DFT results

| Compound | Symmetry | Method | Relative energy of the sphalerite-type modification [meV/atom] |
|---|---|---|---|
| SrPo | Fm-3m | r2SCAN meta-GGA | 316 |